## LaSiO3F [P-62c, No. 190]
r²SCAN, static, by perturbation theory results
maximum static SHG coefficient for parallel polarizations: 1.22 pm/V
static powder d_eff: 0.843 pm/V

## TlGeF3 [P1, No. 1]
r²SCAN, static, by perturbation theory results
maximum static SHG coefficient for parallel polarizations: 8.91 pm/V
static powder d_eff: 4.1031 pm/V

## YVO8Se2 [Aem2, No. 39]
r²SCAN, static, by perturbation theory results
maximum static SHG coefficient for parallel polarizations: 23.20 pm/V
static powder d_eff: 14.33 pm/V

## Ga2Ag2TeSe3 [C2, No. 5]
r²SCAN, static, by perturbation theory results
maximum static SHG coefficient for parallel polarizations: 101.83 pm/V
static powder d_eff: 62.531 pm/V

## RbNa2YI6 [C2]
r²SCAN, static, by perturbation theory results
maximum static SHG coefficient for parallel polarizations: 1.51 pm/V
static powder d_eff: 1.02 pm/V

## RbMgSbO4·6H2O [Pmn2_1, No. 31]
r²SCAN, static, by perturbation theory results
maximum static SHG coefficient for parallel polarizations: 0.50 pm/V
static powder d_eff: 0.355 pm/V

## TbRb3I6 [C2, No. 5]
r²SCAN, static, by perturbation theory results
maximum static SHG coefficient for parallel polarizations: 0.34 pm/V
static powder d_eff: 0.24 pm/V